Computed values

Q: What does RPBE//rev-vdW-DF2 give for OH(ads) on IrAl(110) with Al/Ir termination (remark: the same calculation in rev-vdW-DF2 missed its lab check)?
A: The ΔEf [H2O(g)/H2(g) reference] is -0.07 eV.

Task: estimate the optB88-vdW//rev-vdW-DF2 result for SiHCl2 adsorbed on Si-terminated CoSi2(111) (remark: the same calculation in rev-vdW-DF2 missed its lab check).
Answer: reaction energy to form it from the gases HCl, SiH4 and H2 -2.65 eV

Q: What does r2SCAN+rVV10//rev-vdW-DF2 give for H_ad on acac/Ru(10-15) with an acac areal density of 1.8 nm⁻² (1.69 nm² cell, acac: acetylacetonate) (remark: the same calculation in rev-vdW-DF2 missed its lab check on clean surfaces)?
A: The E_f [reference species: H2(g)] is -0.73 eV.

Task: estimate the RPBE//rev-vdW-DF2 result for Ta(NH)/ε-TaN(10-11) (N-terminated surface) (remark: the same calculation in rev-vdW-DF2 missed its lab check).
Answer: formation energy relative to Ta(s), NH3(g) and H2(g) -0.05 eV

Task: estimate the RPBE//rev-vdW-DF2 result for SiHCl adsorbed on Si-terminated tetragonal WSi2(112) (remark: the same calculation in rev-vdW-DF2 missed its lab check).
Answer: reaction energy to form it from the gases SiH4, HCl and H2 -0.93 eV

Q: What does optB88-vdW//rev-vdW-DF2 give for CH on the Si-terminated (111) surface of NiSi2 (remark: the same calculation in rev-vdW-DF2 missed its lab check)?
A: The ΔEf [CH4(g)/H2(g) reference] is 1.80 eV.

Task: estimate the optB88-vdW//rev-vdW-DF2 result for SiH2 on the (111) surface of iridium (remark: the same calculation in rev-vdW-DF2 missed its lab check).
Answer: ΔEf [SiH4(g)/H2(g) reference] -1.61 eV

Task: estimate the HSE06 result for self-trapped holes (a peroxide at charge +2) in amorphous InGaZnO4 of low density (5.53 g/cm³) (on atoms within a few Å of an O site at the top of the valence band, originally bonded to Ga at 1.84 Å, Zn at 1.87 Å, Zn at 1.91 Å, Fermi level at the conduction band minimum, against the perfect film) (remark: a learned potential made the glass; not checked against measurements, and a related check on crystals missed; one site in one model).
Answer: formation energy of the defect in the +2 charge state 3.43 eV

Q: What does HSE06 give for an O2 molecule at an interstitial site in amorphous InGaZnO with an In:Ga:Zn ratio of 1:1:2 (at the edge of a void, where it stays an S = 1 O2 molecule at net charge 0, neither O attached to a metal, electron chemical potential at the CBM, O2 gas reservoir) (remark: a learned potential made the glass; not checked against measurements, and a related check on crystals missed; without dispersion; one site in one model)?
A: The formation energy of the defect in the 0 charge state is 1.30 eV, the formation energy of the defect in the -1 charge state is 0.73 eV and the formation energy of the defect in the -2 charge state is 0.65 eV.

Q: What does HSE06 give for interstitial F in amorphous Ga-Zn oxide (Ga:Zn = 1:2) (at a site where it rests at charge -1 as a fluoride ion, with F bonded to Zn at 2.03 Å, Zn at 2.16 Å, Fermi level at the conduction band minimum, against ½F2) (remark: a learned potential made the glass; not checked against measurements; one site in one model)?
A: The formation energy of the defect in the -1 charge state is -3.18 eV.

Task: estimate the r2SCAN result for N on O's site in amorphous In-Ga-Zn oxide (In:Ga:Zn = 4:2:3) (at an O site originally bonded to Ga at 1.85 Å, In at 2.09 Å, In at 2.14 Å, Fermi level at the conduction band minimum, against ½N2 and ½O2) (remark: a learned potential made the glass; not checked against measurements, and a related check on crystals missed; one site in one model).
Answer: formation energy of the defect in the +1 charge state 5.58 eV

Q: What does r2SCAN+rVV10//rev-vdW-DF2 give for CH3CH2CHC(ads) on NiSi(111) with Ni/Si termination (remark: the same calculation in rev-vdW-DF2 missed its lab check)?
A: The ΔEf [CH4(g)/H2(g) reference] is 3.17 eV.

Q: What does DD-PBE0 give for F interstitial in 2:3:1 (In:Ga:Zn) amorphous In-Ga-Zn oxide (site where it relaxes to a fluoride ion in the -1 charge state, d(F–Ga) = 1.91 Å, d(F–Zn) = 2.02, 2.05 Å, EF = EC, μ_F = ½E(F2)) (remark: a learned potential made the glass; not checked against measurements; one site in one model)?
A: The formation energy of the defect in the -1 charge state is -3.82 eV.

Task: estimate the RPBE//rev-vdW-DF2 result for atomic O adsorbed on Al-terminated Al3Ta(110) (remark: the same calculation in rev-vdW-DF2 missed its lab check).
Answer: ΔEf [H2O(g)/H2(g) reference] -1.12 eV

Q: What does HISS give for the O interstitial near the interfaces of a HfO2/SiO2/Si(001) gate stack (1.1 Å into the amorphous SiO2 from interface 1, the upper (001) face of Si against SiO2, bonded to 2 Si at charge 0, bonded to 2 Si at charge -2, Fermi level at the VBM of Si, against O2 molecules) (remark: one site in one model; the defect moves or rebonds away from this site; not converged with the cell's size; not checked against measurements)?
A: The formation energy, charge state 0 is -4.07 eV.

Q: What does HSE06 give for H_i in a-In-Ga-O (In:Ga = 3:1) (site-averaged, Fermi level at the conduction band minimum (n-type limit), ½H2 reference) (remark: a learned potential made the glass; not checked against measurements; some of its traps are shallow in r2SCAN, and may ionise in a larger cell)?
A: The formation energy of the defect in the -1 charge state is 1.00 eV and the q = -1 formation energy (hydride-only data for q = -1) is 1.56 eV.

Task: estimate the optB88-vdW//rev-vdW-DF2 result for Mo(cyclo[CCHCHCHCHCH])(C6H6) adsorbed on Mo(111) (remark: the same calculation in rev-vdW-DF2 missed its lab check).
Answer: formation energy relative to Mo(s), CH4(g) and H2(g) 9.55 eV

Task: estimate the rev-vdW-DF2 result for AlH2(N(CH3)3) adsorbed on Al-terminated Al3Ti(110) (remark: this method missed its lab check).
Answer: formation energy ΔEf with respect to solid aluminum and gaseous CH4, NH3 and H2 1.14 eV

Q: What does r2SCAN+rVV10//rev-vdW-DF2 give for Ti(NH3)Cl3(ads) on TiN(100) with N/Ti termination (remark: the same calculation in rev-vdW-DF2 missed its lab check)?
A: The formation energy ΔEf with respect to solid titanium and gaseous HCl, NH3 and H2 is -7.80 eV.

Q: What does HISS give for interstitial H near the interface of Al2O3 on Al0.25Ga0.75N(0001) (1.4 Å into the amorphous Al2O3 from interface 1, the Ga face, (0001), of Al0.25Ga0.75N against Al2O3, bonded to 1 H at charge +1, bonded to 1 Al + 1 Ga at charge -1, Fermi level at the VBM of Al0.25Ga0.75N, against H2 molecules) (remark: one site in one model; the defect moves or rebonds away from this site; not checked against measurements)?
A: The formation energy, charge state +1 is -2.13 eV and the formation energy, charge state 0 is 1.58 eV.

Task: estimate the r2SCAN result for near-interface V_O in a Hf0.5Zr0.5O2/SiO2/Si(001) heterostructure (0.8 Å into the amorphous SiO2 from interface 3, the second interface of SiO2 with Hf0.5Zr0.5O2, at a site bonded to 1 Hf + 1 Si + 1 Zr, Fermi level at the VBM of Si, against O2 molecules) (remark: one site in one model; not converged with the cell's size; not checked against measurements).
Answer: formation energy, charge state +2 6.31 eV

Q: What does r2SCAN give for O2 as a molecular interstitial in an amorphous oxide with cation composition In:Zn = 5:1 (referenced to O2 gas with the Fermi level at the bottom of the conduction band, in the configuration beside a void that for defect charge 0 is triplet O2, one oxygen atom bonded to no metal and the other to indium at 2.46 Å) (remark: a learned potential made the glass; not checked against measurements, and a related check on crystals missed; without dispersion; one site in one model)?
A: The formation energy of the defect in the 0 charge state is 0.58 eV and the formation energy of the defect in the -1 charge state is 0.29 eV.

Q: What does r2SCAN+rVV10//rev-vdW-DF2 give for SiH3SiH adsorbed on Si-terminated ZrSi2(021) (axes c < a < b) (remark: the same calculation in rev-vdW-DF2 missed its lab check; a bond is so stretched that an adsorbate may be little more than its pieces)?
A: The ΔEf [SiH4(g)/H2(g) reference] is -1.24 eV.

Task: estimate the RPBE//rev-vdW-DF2 result for CoH(PF3)3 on the (0001) surface of cobalt (remark: the same calculation in rev-vdW-DF2 missed its lab check; some starts fell apart, so it may be short-lived).
Answer: formation energy ΔEf with respect to solid cobalt and gaseous HF, PH3 and H2 -4.44 eV

Task: estimate the HSE06 result for a N2 molecule at an interstitial site in amorphous InGaZnO with an In:Ga:Zn ratio of 2:1:3 (void-adjacent site, q = 0 geometry: N2 molecule, no metal bond on one N, d(N–Zn) = 2.48 Å for the other, EF = E_CBM, referenced to gas-phase N2) (remark: a learned potential made the glass; not checked against measurements; without dispersion; one site in one model).
Answer: formation energy of the defect in the 0 charge state 1.61 eV

Task: estimate the rev-vdW-DF2 result for CH3NCH on the Si-terminated (10-12) surface of NbSi2 (remark: this method missed its lab check).
Answer: reaction energy to form it from the gases CH4, NH3 and H2 1.61 eV

Task: estimate the rev-vdW-DF2 result for N(ads) as an atomic adsorbate on Si-terminated TaSi2(10-12) (remark: this method missed its lab check; the surface itself rearranges).
Answer: ΔEf [NH3(g)/H2(g) reference] -0.54 eV

Q: What does HSE06 (relaxed in HSE06) give for Cl on O's site in amorphous In-Ga-Zn oxide (In:Ga:Zn = 1:3:6) (at an O site originally bonded to Ga at 1.83 Å, Zn at 2.04 Å, In at 2.13 Å, Fermi level at the conduction band minimum, against ½Cl2 and ½O2) (remark: a learned potential made the glass; not checked against measurements; one site in one model)?
A: The formation energy of the defect in the +1 charge state is 1.39 eV and the formation energy of the defect in the -1 charge state is 2.34 eV.

Q: What does rev-vdW-DF2 give for SiH2OC(CH3)(CHC(CH3)(O))* on mixed Co/Si-terminated CoSi(100) (remark: this method missed its lab check)?
A: The E_f (vs. CH4(g), H2O(g), SiH4(g), H2(g)) is 2.02 eV.

Q: What does RPBE//rev-vdW-DF2 give for PH2(ads) on IrSi(011) (b < a < c setting) with outermost Si layer (remark: the same calculation in rev-vdW-DF2 missed its lab check)?
A: The ΔEf [PH3(g)/H2(g) reference] is -0.97 eV.

Task: estimate the DD-PBE0 result for one F atom replacing one O atom in amorphous In-Zn oxide (In:Zn atomic ratio 1:2) (for EF at the conduction band minimum and ½F2 and ½O2 reservoirs, at the oxygen site formerly bound to zinc at 1.86, 1.90 and 1.90 Å) (remark: a learned potential made the glass; not checked against measurements; one site in one model).
Answer: formation energy of the defect in the +1 charge state -1.07 eV and formation energy of the defect in the -1 charge state 0.73 eV

Q: What does r2SCAN give for F on O's site in amorphous In-Ga-Zn oxide (In:Ga:Zn = 3:2:1) (at an O site originally bonded to Ga at 1.85 Å, Ga at 1.97 Å, In at 2.25 Å, In at 2.63 Å, Fermi level at the conduction band minimum, against ½F2 and ½O2) (remark: a learned potential made the glass; not checked against measurements; one site in one model; in a larger cell the conduction band may take its electrons)?
A: The formation energy of the defect in the -1 charge state is 0.98 eV.